According to ωB97M-V/SMD//B3LYP-D4, the reaction of NH2OH, via its O atom, with the SiO2 cluster model SiF3-OSiH3 that breaks the Si–O bond in aqueous solution (3 extra explicit H2O, [etchant] = 1 M, associative pathway) (remark: this method missed its lab check) has an electronic energy of the reactant complex relative to the isolated reactants of -32.7 kJ mol⁻¹, an electronic energy of the first transition state (Si-O bond formation) relative to the separated reactants of -33.0 kJ mol⁻¹, an electronic energy of adduct IM1 with respect to the separated reactants of -39.2 kJ mol⁻¹, an electronic energy ΔE of the second TS (transfer of H) measured from the separated reactants of -26.0 kJ mol⁻¹, an electronic energy of the second reaction intermediate (adduct) measured from the reactants at infinite separation of -79.7 kJ mol⁻¹ and a TS3 electronic energy referenced to the free reactants (Si-O bond-forming step) of -67.5 kJ mol⁻¹. At the ωB97M-V/SMD//B3LYP-D4 level, aqueous-phase scission of the aluminum–phosphorus bond in Al(OH)2(H2O)-PH2 (a molecular model for AlP) by H3PO4 (3 extra explicit H2O, [etchant] = 1 M, incoming ligand coordinates to the metal first) (remark: this method missed its lab check; includes the metal's uptake of water; the metal may hold too few waters) shows an electronic energy of the reactant complex relative to the isolated reactants of -82.2 kJ mol⁻¹, a ΔEel(separated reactants → TS1, Al–O formation + H transfer) of -56.8 kJ mol⁻¹, an electronic energy ΔE of intermediate 1 (bond unbroken, new ligand other than H₂O on the metal centre) with respect to the free reactants of -68.6 kJ mol⁻¹, an electronic energy change from the isolated reactants to transition state 2 (3 transfers of hydrogen) of -64.1 kJ mol⁻¹, an electronic energy of the second intermediate (bond intact, new non-water ligand on the metal) relative to separated reactants of -124.5 kJ mol⁻¹ and a relative electronic energy of TS3 (H transfer, separated reactants set to zero) of -73.3 kJ mol⁻¹. At the ωB97M-V/SMD//B3LYP-D4 level, Si–O bond cleavage in Si(OH)2F-OSi(OH)3 (a cluster model of SiO2) by HF2⁻ in aqueous solution (without additional explicit water molecules, etchant 1 mol L⁻¹, associative route) (remark: this method missed its lab check; with so few waters the separated reactants lie too high, so the etchant seems too reactive) shows an electronic energy of the reactant complex relative to the isolated reactants of -69.3 kJ mol⁻¹, an electronic energy of the first transition state (Si-F bond formation) relative to the separated reactants of -53.0 kJ mol⁻¹, an electronic energy change on forming the intermediate adduct from the isolated reactants of -78.4 kJ mol⁻¹, a relative electronic energy of transition state 2 (Si-O scission and H transfer, separated reactants as zero) of -30.0 kJ mol⁻¹ and an electronic energy of the product complex relative to the isolated reactants of -102.5 kJ mol⁻¹. At the ωB97M-V/SMD//B3LYP-D4 level, the aqueous reaction MoO2(OH)-NHMoO2OH + F⁻ (Mo–N cleavage, cluster model of an oxidized Mo nitride surface) (3 extra explicit H2O, [etchant] = 1 M, incoming ligand coordinates to the metal first) (remark: this method missed its lab check; includes the metal's uptake of water; the metal may hold too few waters; forms with a further bridge, which can be much lower, were left out) shows an electronic energy of the reactant complex relative to the isolated reactants of -107.2 kJ mol⁻¹, a ΔEel(separated reactants → TS1, Mo–F formation + H transfer) of -110.4 kJ mol⁻¹, an INT electronic energy vs. separated reactants (non-water ligand added to metal, target bond unbroken) of -141.4 kJ mol⁻¹, an electronic energy of TS2 (Mo-N bond cleavage) relative to the separated reactants of -108.9 kJ mol⁻¹ and an electronic energy of the product complex relative to the isolated reactants of -187.6 kJ mol⁻¹. According to ωB97M-V/SMD//B3LYP-D4, H3O⁺-assisted hydrolysis of Si(CH3)(OH)2–OSiH3 (a cluster mimicking low-k organosilica) at the Si–O bond in water (2 extra explicit H2O, [etchant] = 1 M, associative pathway) (remark: this method missed its lab check; probably too high, as the hydronium must stay beside the bond) has an electronic energy of the reactant complex relative to the isolated reactants of -35.4 kJ mol⁻¹, a ΔEel(separated reactants → TS1, Si–O formation + H transfer) of 22.9 kJ mol⁻¹, an electronic energy change on forming the intermediate adduct from the isolated reactants of 18.4 kJ mol⁻¹, a relative electronic energy of transition state 2 (Si-O scission and H transfer, separated reactants as zero) of 28.0 kJ mol⁻¹ and an electronic energy of the product complex relative to the isolated reactants of -15.1 kJ mol⁻¹. According to ωB97M-V/SMD//B3LYP-D4, Hf-N scission by HF2⁻ at an oxidized Hf nitride surface (aqueous, cluster model HfF3-NHHf(OH)3) (3 extra explicit H2O, [etchant] = 1 M, incoming ligand coordinates to the metal first) (remark: this method missed its lab check; includes the metal's uptake of water; the metal may hold too few waters; forms with a further bridge, which can be much lower, were left out) has an electronic energy of the reactant complex relative to the isolated reactants of -260.4 kJ mol⁻¹, an electronic energy of the first transition state (Hf-F bond formation) relative to the separated reactants of -235.1 kJ mol⁻¹, an electronic energy ΔE of intermediate 1 (bond unbroken, new ligand other than H₂O on the metal centre) with respect to the free reactants of -327.5 kJ mol⁻¹, a ZPE-uncorrected electronic energy of TS2 relative to separated reactants, Hf-F forming plus H transfer of -303.2 kJ mol⁻¹, an electronic energy of the second intermediate (bond intact, new non-water ligand on the metal) relative to separated reactants of -366.0 kJ mol⁻¹ and a ΔEel of the Hf–N bond-breaking transition state TS3 vs. separated reactants of -294.9 kJ mol⁻¹. According to ωB97M-V/SMD//B3LYP-D4, the aqueous cleavage of the Si-O bond of Si(SiH3)3-OH (a cluster model of silicon) by OH⁻ (3 extra explicit H2O, [etchant] = 1 M, associative pathway) (remark: this method missed its lab check) has an electronic energy of the reactant complex relative to the isolated reactants of -79.1 kJ mol⁻¹, a ΔEel(separated reactants → TS1, Si–O formation + H transfer) of -28.7 kJ mol⁻¹, an electronic energy change on forming the intermediate adduct from the isolated reactants of -66.3 kJ mol⁻¹, an electronic energy of TS2 (Si-O bond cleavage) relative to the separated reactants of -41.3 kJ mol⁻¹ and an electronic energy of the product complex relative to the isolated reactants of -79.2 kJ mol⁻¹.